First-principles data

[LDA] I6Pb2Sn (P-3m1, #164), -1.5% biaxial strain in the (0001) plane: computed direct gap Eg,dir = 1.808 eV
[LDA] GaO4Sb (P3_121, #152): mass density = 5.037 g cm⁻³, average distance from each atom to its closest neighbor = 1.836 Å, a-axis lattice constant = 4.973 Å, unit cell dimension c = 11.79 Å, mean bond length between the Sb site and its 4 nearest neighbours = 1.888 Å; vs experimental value: GaO4Sb (tetragonal, P42/mnm): density 6.57 g/cm³ (powder, from lattice parameters, X-ray density)
[MACE-MPA-0 (machine-learned potential)] CrMoNb (P3m1, #156) (remark: without LO-TO splitting): maximum zone-center phonon frequency (no LO-TO splitting) = 230 1/cm
[PBEsol] Mg2S3Sn (Immm, #71): computed direct gap Eg,dir = 1.037 eV
[PBEsol] delta3-MoN, -3% uniaxial strain along [0001], other dimensions held (remark: doubtful: the average over energy may be far from the value at the Fermi level itself, and can even change the other way): D(E) averaged from about 0.4 eV below to about 0.4 eV above EF = 0.372 states/eV per atom
[PBEsol] CGa2S (P3m1, #156), +3.6% biaxial strain in the (10-10) plane, other dimensions held: lowest zone-center optical phonon frequency (negative if imaginary) = 98.43 1/cm
[PET-OMAD-S (machine-learned potential)] C5Mo4Ti4 (Cm, #8): formation enthalpy = -0.54 eV per atom
[GFN1-xTB (tight binding)] NbW3S8 (P-6m2), +2.4% biaxial strain in the (0001) plane (remark: doubtful: the average over energy may be far from the value at the Fermi level itself, and can even change the other way): D(E) averaged from about 0.4 eV below to about 0.4 eV above EF = 0.262 states/eV per atom
[PET-OMat-S (machine-learned potential)] Cr2AlGaO6 (R3) (remark: not the ground state): bulk modulus = 205 GPa
[GFN1-xTB (tight binding)] GeSi5 (C2/m, #12), +2% uniaxial strain along [010]: strain-induced change in total energy = 3.216 meV/atom, uniaxial stress (tension positive) = 2.264 GPa
[LDA] F4LiSb (R-3m, #166): electron effective mass = 1.42 m0
[PBEsol] MoReSe4, sheet, on the lattice of MoReS4: average distance from each atom to its closest neighbor = 2.493 Å, out-of-plane distance between the outermost atoms = 3.675 Å, mean bond length between the Se site and its 3 nearest neighbours = 2.510 Å